compound; space group; system; method; remark; result
zinc-blende GeSi; -; silicon-site scandium, optimal growth conditions for doping, Sc at -1.79 eV and Si at 0 eV on a chemical-potential scale where the pure elements are 0; r²SCAN with HSE06 band edges; "not converged with the cell's size; not checked against measurements"; formation energy in the +1 charge state with the Fermi level at the valence band maximum 3.29 eV
InAlP2; P-4m2; Si on Al's site, in the growth that favours it most, with chemical potentials relative to the elements of -0.25 eV for Si and -1.38 eV for Al; r²SCAN with HSE06 band edges; not checked against measurements; "formation energy in the +1 charge state with the Fermi level at the valence band maximum -0.87 eV; formation energy with the Fermi level at midgap 0.27 eV"
bixbyite Dy2O3; -; dysprosium-site platinum, Wyckoff position 24d, 6 O neighbors, mean distance 2.28 Å, chemical potentials referenced to the elemental phases (Δμi = 0); HSE06; "a hybrid suits this metal reservoir poorly; the guest's 4f shell is frozen; not checked against measurements"; formation energy in the -3 charge state with the Fermi level at the valence band maximum 19.88 eV
Bi3SbTe6; R-3m; interstitial Ag, an ordered alloy, in the growth that favours it most, with chemical potentials relative to the elements of -0.01 eV for Ag; r²SCAN+rVV10 with HSE06 band edges; "a lower state may be missing; not checked against measurements"; "formation energy in the +1 charge state with the Fermi level at the valence band maximum 0.04 eV; formation energy with the Fermi level at midgap 0.38 eV"
ferroelectric orthorhombic HfO2; -; iron interstitial, best-case growth conditions for incorporation, μ_Fe = 0 eV with the elemental standard state as zero; r²SCAN with HSE06 band edges; "a lower state may be missing; not checked against measurements"; "formation energy in the +4 charge state with the Fermi level at the valence band maximum -5.77 eV; formation energy in the +3 charge state with the Fermi level at the valence band maximum -4.61 eV; formation energy in the +2 charge state with the Fermi level at the valence band maximum -2.44 eV; formation energy in the +1 charge state with the Fermi level at the valence band maximum 0.77 eV; formation energy in the 0 charge state with the Fermi level at the valence band maximum 5.05 eV; formation energy in the -1 charge state with the Fermi level at the valence band maximum 9.48 eV"
Al3InAs4; P-43m; arsenic-site germanium, alloy with ordered site occupancies, growth conditions best suited to forming the defect, μ_Ge − μ_Ge(elemental) = 0 eV, μ_As − μ_As(elemental) = -0.78 eV; r²SCAN with HSE06 band edges; not checked against measurements; "formation energy in the 0 charge state with the Fermi level at the valence band maximum 1.29 eV; formation energy in the -1 charge state with the Fermi level at the valence band maximum 1.78 eV; formation energy with the Fermi level at midgap 0.70 eV"
α-GeSe; -; ruthenium interstitial, chemical potentials referenced to the elemental phases; HSE06; "a lower state may be missing; a hybrid suits this metal reservoir poorly; not checked against measurements"; formation energy in the +2 charge state with the Fermi level at the valence band maximum -0.38 eV
ordered inverse spinel SnZn2O4; P4122; oxygen-site boron, lattice site 8d, neighbors Zn ×2 and Sn ×2 at avg. 2.11 Å, best-case growth for incorporation, element-referenced chemical potentials B: -2.44 eV, O: -2.81 eV; r²SCAN with HSE06 band edges; "a lower state may be missing; an unsure finite-size correction; not checked against measurements"; formation energy in the +5 charge state with the Fermi level at the valence band maximum -6.58 eV
ZrHfO4; P-1; silver interstitial, atomically ordered alloy, growth limit most favourable to defect formation, silver chemical potential of 0 eV measured from the element; r²SCAN with HSE06 band edges; "a lower state may be missing; not checked against measurements"; "formation energy in the +2 charge state with the Fermi level at the valence band maximum -0.20 eV; formation energy in the +1 charge state with the Fermi level at the valence band maximum 1.44 eV; formation energy in the 0 charge state with the Fermi level at the valence band maximum 6.13 eV; formation energy in the -1 charge state with the Fermi level at the valence band maximum 10.57 eV; formation energy with the Fermi level at midgap 4.13 eV"
Al3GaP4; P-43m; gallium-site potassium, alloy with ordered site occupancies, growth conditions best suited to forming the defect, μ_K − μ_K(elemental) = -0.84 eV, μ_Ga − μ_Ga(elemental) = -0.66 eV; r²SCAN with HSE06 band edges; "a lower state may be missing; not converged with the cell's size; not checked against measurements"; formation energy in the +3 charge state with the Fermi level at the valence band maximum 3.98 eV
rhombohedral BaTiO3; R3m; Ir on Ba's site, in the growth that favours it most, with chemical potentials relative to the elements of 0 eV for Ir and -5.47 eV for Ba; r²SCAN with HSE06 band edges; not checked against measurements; "formation energy in the +5 charge state with the Fermi level at the valence band maximum -3.88 eV; formation energy in the +4 charge state with the Fermi level at the valence band maximum -2.95 eV; formation energy in the +3 charge state with the Fermi level at the valence band maximum -1.74 eV; formation energy in the +2 charge state with the Fermi level at the valence band maximum -0.42 eV; formation energy in the +1 charge state with the Fermi level at the valence band maximum 0.87 eV; formation energy in the 0 charge state with the Fermi level at the valence band maximum 3.61 eV"
TiZrPb2O6; R3m; titanium-site platinum, optimal growth conditions for doping, Pt at -0.12 eV and Ti at -8.05 eV on a chemical-potential scale where the pure elements are 0; r²SCAN with HSE06 band edges; not checked against measurements; "formation energy in the +2 charge state with the Fermi level at the valence band maximum -0.51 eV; formation energy in the 0 charge state with the Fermi level at the valence band maximum 0.46 eV; formation energy in the -1 charge state with the Fermi level at the valence band maximum 3.38 eV; formation energy in the -2 charge state with the Fermi level at the valence band maximum 5.93 eV; formation energy with the Fermi level at midgap 0.46 eV"